Computed values

cubic Mg$_3$HgTe$_4$ [P$\bar{4}$3m], -1.5% [001] uniaxial strain by PET-OMat-S (machine-learned potential) → lowest zone-centre optic mode frequency (negative when imaginary) 29.53 cm-1
hexagonal Ag$_5$Zn [P$\bar{6}$m2] by DFT (PBEsol) → lowest zone-centre optic mode frequency (negative when imaginary) 39.51 cm-1, phonon contribution to the basal-plane electrical resistivity at 300 K 3.310 uOhm cm, ρ$_{ph}$(300 K) along c 3.046 uOhm cm, electron-phonon coupling constant λ 0.210, electron MFP at 300 K 31.41 nm
hexagonal Ru$_3$Zn [P$\bar{6}$m2], biaxially strained by +1% in the (10$\bar{1}$0) plane by r2SCAN meta-GGA (remark: without LO-TO splitting) → ω$_{max}$(Γ) 267 cm-1
SrPt2Hg3 [P6/mmm], +2.25% shear strain between [0001] and [11-20] by r2SCAN meta-GGA → lowest zone-centre optic mode frequency (negative when imaginary) 10.18 cm-1
tetragonal BeZnSe$_2$ [P$\bar{4}$m2], -2% [001] uniaxial strain by r2SCAN meta-GGA → elastic strain energy 1.838 meV/atom, σ$_{uniaxial}$ (tensile > 0) -1.495 GPa
K2AuCuSe2 [C2/m] by HSE06 hybrid DFT → calculated E$_g$ (direct) 2.379 eV
orthorhombic TiNb$_2$Al$_9$ [Fmmm], 2.5 GPa by r2SCAN meta-GGA → lowest zone-centre optic mode frequency (negative when imaginary) 134.3 cm-1
rhombohedral LaPdAu$_2$ [R3m] by DFT (PBEsol) → lowest zone-centre optic mode frequency (negative when imaginary) 35.38 cm-1